| compound | case | method | remark | C_Q (e²qQ/h) of ¹⁷O [MHz] |
|---|---|---|---|---|
| non-crystalline InGaZnO₄ | O atom (bonded to 3 In at 2.05 to 2.19 Å), sample 4, generated by quenching, no defect introduced | HSE06 on r2SCAN geometries | such values missed their lab check; a learned potential made the glass | 5.38 |